First-principles data

Compound & Space group & Functional & Remark & Mixing energy relative to SrMgAg$_2$Zn and SrMgAu$_2$Zn in the Imm2 structure [meV/atom] \\
\hline
SrMgAgAuZn & #5 & r2SCAN & doubtful: it includes the strain energy of another functional's geometry & -30 \\